Computed values

According to EV93, the (10-10) surface of CaZnO2 [P3121] (11.0 Å film) has an ionization energy of 4.29 eV.
According to PBEsol+D3(BJ), a slab cut parallel to the (110) plane of BiRb₃ (t ≈ 10 Å, outermost Rb atoms replaced with K) has a work function of 2.79 eV.